Calculated properties

A Zn atom (neighbours O at 1.89, 2.08, 2.10 and 2.13 Å; nearest metal Zn at 3.02 Å; 4.87 Å from the defect) at an O vacancy (charge +1; the missing O was bonded to 2 In and 1 Zn; nearest metals In at 2.0 Å, In at 2.5 Å, Zn at 2.7 Å, Ga at 3.3 Å and In at 3.6 Å) in amorphous InGaZnO4 of low density (4.75 g/cm³) was studied in HSE06 on r2SCAN geometries (remark: not checked against measurements; a learned potential made the glass; the isotropic part lacks core polarization; this form is never the stable one in HSE06), where its ⁶⁷Zn isotropic hf coupling equals 10.1 MHz, its smallest-magnitude ⁶⁷Zn A-tensor principal component equals 9.5 MHz, its principal ⁶⁷Zn hyperfine coupling constant of intermediate magnitude equals 9.6 MHz and its largest-magnitude ⁶⁷Zn A-tensor principal component equals 11.0 MHz.
A Zn atom (neighbours O at 1.93, 1.98, 2.07 and 2.09 Å; H at 1.83 Å; nearest metal Ga at 2.84 Å; 1.83 Å from the defect) at interstitial H (charge 0; as H on metal; nearest metals Zn at 1.8 Å, Zn at 1.8 Å, Ga at 2.9 Å, Ga at 2.9 Å and Zn at 3.2 Å) in amorphous In-Ga-Zn-O (In:Ga:Zn = 1:3:6) was studied in LAK on r2SCAN geometries (remark: a learned potential made the glass; the structure isn't a minimum in HSE06; the isotropic part lacks core polarization; this form is never the stable one in HSE06), where its ⁶⁷Zn isotropic hf coupling equals -43.4 MHz, its smallest-magnitude ⁶⁷Zn A-tensor principal component equals -31.4 MHz, its principal ⁶⁷Zn hyperfine coupling constant of intermediate magnitude equals -46.0 MHz and its largest-magnitude ⁶⁷Zn A-tensor principal component equals -52.7 MHz.
A Zn atom (neighbours O at 1.86, 1.93, 2.00 and 2.06 Å; nearest metal In at 2.93 Å; 4.37 Å from the defect) at interstitial H (charge 0; as H on metal; nearest metals Zn at 1.7 Å, Zn at 1.7 Å, In at 2.8 Å, Zn at 3.0 Å and In at 3.0 Å) in a-InZnO (In:Zn = 1:5) was studied in DFT (r2SCAN) (remark: a learned potential made the glass; the structure isn't a minimum in HSE06; the isotropic part lacks core polarization; this form is never the stable one in HSE06), where its ⁶⁷Zn isotropic hf coupling equals -38.4 MHz, its smallest-magnitude ⁶⁷Zn A-tensor principal component equals -28.3 MHz, its principal ⁶⁷Zn hyperfine coupling constant of intermediate magnitude equals -35.3 MHz and its largest-magnitude ⁶⁷Zn A-tensor principal component equals -51.5 MHz.
A Zn atom (neighbours O at 1.90, 1.91, 1.96 and 2.03 Å; nearest metal Zn at 2.81 Å; 4.6 Å from the defect) at an O vacancy (charge +1; the missing O was bonded to 2 Ga and 1 Zn; nearest metals Ga at 1.8 Å, Ga at 2.0 Å, Zn at 2.6 Å, Zn at 3.0 Å and Zn at 3.4 Å) in a-GaZnO (Ga:Zn = 1:5) was studied in DFT (r2SCAN) (remark: not checked against measurements; a learned potential made the glass; the isotropic part lacks core polarization; this form is never the stable one in HSE06), where its ⁶⁷Zn isotropic hf coupling equals 15.6 MHz, its smallest-magnitude ⁶⁷Zn A-tensor principal component equals 13.3 MHz, its principal ⁶⁷Zn hyperfine coupling constant of intermediate magnitude equals 14.5 MHz and its largest-magnitude ⁶⁷Zn A-tensor principal component equals 19.0 MHz.
Within LAK on r2SCAN geometries, a Zn atom (neighbours O at 1.94, 1.95, 1.97 and 1.99 Å; nearest metal Ga at 2.83 Å; 2.58 Å from the defect) at interstitial H (charge 0; as H on metal; nearest metals Zn at 1.8 Å, Zn at 1.8 Å, Zn at 2.0 Å, Zn at 2.6 Å and Ga at 2.8 Å) in a-GaZnO (Ga:Zn = 1:2) (remark: a learned potential made the glass; the structure isn't a minimum in HSE06; the isotropic part lacks core polarization; this form is never the stable one in HSE06) is found to have a ⁶⁷Zn isotropic hf coupling of -9.3 MHz, a smallest-magnitude ⁶⁷Zn A-tensor principal component of -8.8 MHz, a principal ⁶⁷Zn hyperfine coupling constant of intermediate magnitude of -9.1 MHz and a largest-magnitude ⁶⁷Zn A-tensor principal component of -9.9 MHz.
Within HSE06 on r2SCAN geometries, the metal with the most spin at interstitial H (charge 0; with a neutral H atom or a hole on O) in a-GaZnO (Ga:Zn = 2:1) (remark: a learned potential made the glass; the isotropic part lacks core polarization; such forms are almost never the stable ones; some sites aren't minima in HSE06) is found to have an isotropic ⁶⁷Zn hyperfine coupling (mean over 4 sites where that is Zn) of -60.0 MHz, an isotropic ⁶⁷Zn hyperfine coupling (lowest of 4 sites where that is Zn) of -78.0 MHz, an isotropic ⁶⁷Zn hyperfine coupling (highest of 4 sites where that is Zn) of -42.0 MHz and a scatter (1σ) of the isotropic ⁶⁷Zn hyperfine coupling (over 4 sites where that is Zn) of 20 MHz.
Within HSE06 on r2SCAN geometries, a Zn atom (neighbours O at 1.89, 1.92, 2.03 and 2.13 Å; H at 1.80 Å; nearest metal Zn at 2.94 Å; 1.8 Å from the defect) at interstitial H (charge 0; as H on metal; nearest metals Zn at 1.8 Å, In at 2.0 Å, Zn at 3.1 Å, In at 3.1 Å and Zn at 3.1 Å) in amorphous In-Ga-Zn-O (In:Ga:Zn = 4:2:3) (remark: a learned potential made the glass; the structure isn't a minimum in HSE06; the isotropic part lacks core polarization; this form is never the stable one in HSE06) is found to have a ⁶⁷Zn isotropic hf coupling of -64.8 MHz, a smallest-magnitude ⁶⁷Zn A-tensor principal component of -54.3 MHz, a principal ⁶⁷Zn hyperfine coupling constant of intermediate magnitude of -57.9 MHz and a largest-magnitude ⁶⁷Zn A-tensor principal component of -82.1 MHz.
Within DFT (r2SCAN), the metal with the most spin at interstitial H (charge 0; with a neutral H atom or a hole on O) in amorphous In-Ga-Zn-O (In:Ga:Zn = 3:1:2) (remark: a learned potential made the glass; the isotropic part lacks core polarization; such forms are almost never the stable ones; most sites ionize in HSE06) is found to have an isotropic ⁶⁷Zn hyperfine coupling (mean over 8 sites where that is Zn) of -37.0 MHz, an isotropic ⁶⁷Zn hyperfine coupling (lowest of 8 sites where that is Zn) of -68.0 MHz, an isotropic ⁶⁷Zn hyperfine coupling (highest of 8 sites where that is Zn) of -2.0 MHz and a scatter (1σ) of the isotropic ⁶⁷Zn hyperfine coupling (over 8 sites where that is Zn) of 21 MHz.
A Zn atom (neighbours O at 1.93, 1.96 and 1.98 Å; nearest metal Ga at 2.91 Å; 2.03 Å from the defect) at an O vacancy (charge +1; the missing O was bonded to 2 Ga and 1 Zn; nearest metals Ga at 1.9 Å, Zn at 2.0 Å, Ga at 2.2 Å, Ga at 3.7 Å and Zn at 3.9 Å) in amorphous In-Ga-Zn-O (In:Ga:Zn = 1:3:2) was studied in HSE06 on r2SCAN geometries (remark: not checked against measurements; a learned potential made the glass; the isotropic part lacks core polarization; this form is never the stable one in HSE06), where its ⁶⁷Zn isotropic hf coupling equals 119 MHz, its smallest-magnitude ⁶⁷Zn A-tensor principal component equals 112 MHz, its principal ⁶⁷Zn hyperfine coupling constant of intermediate magnitude equals 114 MHz and its largest-magnitude ⁶⁷Zn A-tensor principal component equals 130 MHz.
A Zn atom (neighbours O at 1.88, 1.94 and 1.94 Å; nearest metal Ga at 2.80 Å; 2.35 Å from the defect) at an O vacancy holding one H (charge 0; as H on metal; the missing O was bonded to 1 Ga and 3 Zn; nearest metals Zn at 1.7 Å, Zn at 2.0 Å, Ga at 2.2 Å, Zn at 2.3 Å and Ga at 3.3 Å) in a-GaZnO (Ga:Zn = 1:1) was studied in HSE06 on r2SCAN geometries (remark: not checked against measurements; a learned potential made the glass; the isotropic part lacks core polarization; this form is never the stable one in HSE06), where its ⁶⁷Zn isotropic hf coupling equals 44.9 MHz, its smallest-magnitude ⁶⁷Zn A-tensor principal component equals 36.2 MHz, its principal ⁶⁷Zn hyperfine coupling constant of intermediate magnitude equals 42.8 MHz and its largest-magnitude ⁶⁷Zn A-tensor principal component equals 55.6 MHz.
Within HSE06 on r2SCAN geometries, a Zn atom (neighbours O at 1.96, 1.98, 1.98 and 2.04 Å; H at 1.71 Å; nearest metal Zn at 2.71 Å; 1.71 Å from the defect) at interstitial H (charge 0; as H on metal; nearest metals Zn at 1.7 Å, In at 2.1 Å, Zn at 2.4 Å, Zn at 2.9 Å and In at 3.0 Å) in a-InZnO (In:Zn = 1:1) (remark: a learned potential made the glass; the structure isn't a minimum in HSE06; the isotropic part lacks core polarization; this form is never the stable one in HSE06) is found to have a ⁶⁷Zn isotropic hf coupling of -58.4 MHz, a smallest-magnitude ⁶⁷Zn A-tensor principal component of -40.9 MHz, a principal ⁶⁷Zn hyperfine coupling constant of intermediate magnitude of -59.8 MHz and a largest-magnitude ⁶⁷Zn A-tensor principal component of -74.4 MHz.
Within LAK on r2SCAN geometries, a Zn atom (neighbours O at 1.90, 1.93, 2.00 and 2.09 Å; nearest metal Ga at 2.85 Å; 5.06 Å from the defect) at an O vacancy (charge +1; the missing O was bonded to 2 Ga and 1 Zn; nearest metals Ga at 1.7 Å, Ga at 2.5 Å, Zn at 2.8 Å, Ga at 3.4 Å and Ga at 3.6 Å) in amorphous Ga-Zn oxide (Ga:Zn = 5:1) (remark: not checked against measurements; a learned potential made the glass; it may ionize in a larger cell; the isotropic part lacks core polarization; this form is never the stable one in HSE06) is found to have a ⁶⁷Zn isotropic hf coupling of 21.9 MHz, a smallest-magnitude ⁶⁷Zn A-tensor principal component of 21.2 MHz, a principal ⁶⁷Zn hyperfine coupling constant of intermediate magnitude of 21.6 MHz and a largest-magnitude ⁶⁷Zn A-tensor principal component of 22.8 MHz.
Within HSE06 on r2SCAN geometries, a Zn atom (neighbours O at 1.86, 1.94 and 2.24 Å; H at 1.69 Å; nearest metal Ga at 2.77 Å; 1.69 Å from the defect) at an O vacancy holding one H (charge 0; as H on metal; the missing O was bonded to 1 In and 3 Zn; nearest metals Zn at 1.7 Å, In at 1.9 Å, Zn at 2.1 Å, Zn at 2.6 Å and Zn at 3.5 Å) in amorphous In-Ga-Zn-O (In:Ga:Zn = 1:1:2) (remark: not checked against measurements; a learned potential made the glass; it may ionize in a larger cell; the isotropic part lacks core polarization; this form is never the stable one in HSE06) is found to have a ⁶⁷Zn isotropic hf coupling of -16.8 MHz, a smallest-magnitude ⁶⁷Zn A-tensor principal component of -11.1 MHz, a principal ⁶⁷Zn hyperfine coupling constant of intermediate magnitude of -17.4 MHz and a largest-magnitude ⁶⁷Zn A-tensor principal component of -21.9 MHz.
A Zn atom (neighbours O at 1.90, 1.94 and 2.07 Å; nearest metal Zn at 2.76 Å; 1.7 Å from the defect) at an O vacancy (charge +1; the missing O was bonded to 1 In and 3 Zn; nearest metals Zn at 1.7 Å, Zn at 1.7 Å, Zn at 1.9 Å, In at 2.4 Å and Ga at 3.6 Å) in amorphous In-Ga-Zn-O (In:Ga:Zn = 1:1:4) was studied in LAK on r2SCAN geometries (remark: not checked against measurements; a learned potential made the glass; the isotropic part lacks core polarization; this form is never the stable one in HSE06), where its ⁶⁷Zn isotropic hf coupling equals 49.4 MHz, its smallest-magnitude ⁶⁷Zn A-tensor principal component equals 38.8 MHz, its principal ⁶⁷Zn hyperfine coupling constant of intermediate magnitude equals 46.0 MHz and its largest-magnitude ⁶⁷Zn A-tensor principal component equals 63.2 MHz.
Within HSE06 on r2SCAN geometries, a Zn atom (neighbours O at 1.97, 1.98, 2.03 and 2.11 Å; nearest metal Zn at 2.90 Å; 3.22 Å from the defect) at interstitial H (charge 0; as H on metal; nearest metals Zn at 1.8 Å, Zn at 1.8 Å, In at 3.0 Å, In at 3.1 Å and Zn at 3.2 Å) in a-InZnO (In:Zn = 1:2) (remark: a learned potential made the glass; the structure isn't a minimum in HSE06; the isotropic part lacks core polarization; this form is never the stable one in HSE06) is found to have a ⁶⁷Zn isotropic hf coupling of -6.1 MHz, a smallest-magnitude ⁶⁷Zn A-tensor principal component of -5.7 MHz, a principal ⁶⁷Zn hyperfine coupling constant of intermediate magnitude of -6.1 MHz and a largest-magnitude ⁶⁷Zn A-tensor principal component of -6.5 MHz.
A Zn atom (neighbours O at 1.94, 1.97, 1.97 and 2.03 Å; nearest metal Zn at 2.74 Å; 4.12 Å from the defect) at an O vacancy (charge +1; the missing O was bonded to 1 In and 2 Ga; nearest metals Ga at 1.8 Å, In at 2.3 Å, Ga at 2.6 Å, Ga at 3.4 Å and Ga at 3.8 Å) in amorphous In-Ga-Zn oxide (In:Ga:Zn = 2:3:1) was studied in DFT (r2SCAN) (remark: not checked against measurements; a learned potential made the glass; the isotropic part lacks core polarization; this form is never the stable one in HSE06), where its ⁶⁷Zn isotropic hf coupling equals 30.3 MHz, its smallest-magnitude ⁶⁷Zn A-tensor principal component equals 29.4 MHz, its principal ⁶⁷Zn hyperfine coupling constant of intermediate magnitude equals 29.5 MHz and its largest-magnitude ⁶⁷Zn A-tensor principal component equals 32.1 MHz.
A Zn atom (neighbours O at 1.93, 1.98, 2.01, 2.22 and 2.37 Å; nearest metal Zn at 3.03 Å; 3.54 Å from the defect) at interstitial H (charge 0; as H on metal; nearest metals Zn at 1.6 Å, Zn at 1.8 Å, Zn at 2.4 Å, Zn at 3.2 Å and Zn at 3.3 Å) in amorphous In-Ga-Zn-O (In:Ga:Zn = 5:1:6) was studied in HSE06 on r2SCAN geometries (remark: a learned potential made the glass; the structure isn't a minimum in HSE06; the isotropic part lacks core polarization; this form is never the stable one in HSE06), where its ⁶⁷Zn isotropic hf coupling equals -10.4 MHz, its smallest-magnitude ⁶⁷Zn A-tensor principal component equals -8.8 MHz, its principal ⁶⁷Zn hyperfine coupling constant of intermediate magnitude equals -10.7 MHz and its largest-magnitude ⁶⁷Zn A-tensor principal component equals -11.8 MHz.